First-principles data

With r2SCAN+U, we obtain for BaCoO₆Te in P312 a compression modulus of 104 GPa.

With r2SCAN+U, we obtain for CaMg14NiO16 in Pmmm a compression modulus of 163 GPa.

Calculations on RbSb₂Se₄ in P1̄ with r2SCAN+rVV10 yield a compression modulus of 22 GPa.

With r2SCAN+rVV10, we obtain for SSbSc₂ in R3̄m a compression modulus of 86 GPa.

With r2SCAN+rVV10, we obtain for AlF₆LiNa₂ in P2₁/c a compression modulus of 70 GPa.

With r2SCAN+U, we obtain for double perovskite La₂MnO₆Ti a compression modulus of 159 GPa.

Calculations on Sc₆SeTe₂ in C2/m with r²SCAN yield a compression modulus of 74 GPa.

With r²SCAN, we obtain for NZr₃ in R3̄c a compression modulus of 140 GPa.